When a surface Si atom (bonded to 4 Ni and Si, and to F of the adsorbate; 0.2 Å above the adsorbate-free surface's top heavy atom) beside reacted SiF2 (split into FSi (on Ni and Si) and F (on Si)) on pristine NiSi(010) in the Pnma setting with b as the smallest lattice parameter (coverage = 0.89/nm2) is calculated with r2SCAN+rVV10 (remark: the thin slab distorts; the surface is metastable, as it has a lower form; other products may be lower), the Si-Ni bond length (min) is 2.23 angstrom, the largest bond length d(Si–Ni) is 2.47 angstrom, the d(Si–Si) is 2.52 angstrom and the length of the Si-F bond to the adsorbed species is 1.61 angstrom.